DFT results

Q: What does optB88-vdW//rev-vdW-DF2 give for an adlayer of (CH3)3CN on Si-terminated NbSi2(10-12) (1.53 nm² cell) (remark: not checked against measurements; the surface itself rearranges; at best metastable in rev-vdW-DF2; may be far too high, as forms that rebuild the surface were set aside)?
A: The average formation energy per adsorbate at a coverage of 5.2 nm⁻², relative to gas-phase CH4, NH3 and H2 is 3.46 eV.

Task: estimate the RPBE//rev-vdW-DF2 result for the Me-amd/Ru(10-15) adlayer system (1.69 nm² cell, Me-amd: N,N'-dimethylacetamidinate) (remark: not checked against measurements; a forced packing, past saturation).
Answer: average formation energy per adsorbate at a coverage of 4.7 nm⁻², relative to gas-phase CH4, NH3 and H2 6.45 eV

Task: estimate the RPBE//rev-vdW-DF2 result for an adlayer of NH2 on Al-terminated Al3Ti(110) (1.4 nm² cell) (remark: not checked against measurements).
Answer: adsorbate formation energy averaged over the layer, 0.7 nm⁻², with chemical potentials set by NH3(g) and H2(g) -0.69 eV, adsorbate formation energy averaged over the layer, 2.9 nm⁻², with chemical potentials set by NH3(g) and H2(g) -0.64 eV, adsorbate formation energy averaged over the layer, 4.3 nm⁻², with chemical potentials set by NH3(g) and H2(g) -0.54 eV and adsorbate formation energy averaged over the layer, 5.7 nm⁻², with chemical potentials set by NH3(g) and H2(g) -0.43 eV

Task: estimate the r2SCAN+rVV10//rev-vdW-DF2 result for F-covered Rh(211) surface (atomic F adlayer) (in-plane cell area 1.07 nm²) (remark: the surface itself rearranges; the energy of spin polarization is rev-vdW-DF2's; may be far too high, as forms that rebuild the surface were set aside; the slab's lower magnetic state isn't used).
Answer: adlayer formation energy per adsorbate at 22.5/nm², with gas-phase F2 as the reference state -2.21 eV

Q: What does optB88-vdW//rev-vdW-DF2 give for layer of Cl adatoms on the (111) surface of Al3Sc with mixed Al-Sc termination (in-plane cell area 1.16 nm²) (remark: not checked against measurements; the surface itself rearranges)?
A: The adlayer formation energy per adsorbate at 11.2/nm², with gas-phase Cl2 as the reference state is -2.16 eV.

Task: estimate the optB88-vdW//rev-vdW-DF2 result for CH3O adlayer on the Cu(111) surface (in-plane cell area 0.9 nm²).
Answer: average formation energy per adsorbate at a coverage of 8.9 nm⁻², relative to gas-phase CH4, H2O and H2 1.03 eV and average formation energy per adsorbate at a coverage of 10.0 nm⁻², relative to gas-phase CH4, H2O and H2 1.17 eV

Q: What does optB88-vdW//rev-vdW-DF2 give for an adlayer of atomic P on Ni/Si-terminated NiSi(111) (1.16 nm² cell) (remark: not checked against measurements)?
A: The adsorbate formation energy averaged over the layer, 13.8 nm⁻², with chemical potentials set by PH3(g) and H2(g) is -0.40 eV and the adsorbate formation energy averaged over the layer, 15.5 nm⁻², with chemical potentials set by PH3(g) and H2(g) is -0.20 eV.

Task: estimate the r2SCAN+rVV10//rev-vdW-DF2 result for an adsorption layer of NH on the molybdenum/nitrogen-terminated (001) facet of beta-phase Mo2N (in-plane cell area 1.08 nm²) (remark: not checked against measurements; the surface itself rearranges; at best metastable in rev-vdW-DF2).
Answer: adsorbate formation energy averaged over the layer, 13.0 nm⁻², with chemical potentials set by NH3(g) and H2(g) 0.26 eV